When triclinic SiCO₄ (P1) is calculated with DFT-HSE06 (remark: doubtful: it includes the strain energy of another functional's geometry), the energy of mixing from SiO2 and CO2 in the P1 structure is 31.27 meV/atom.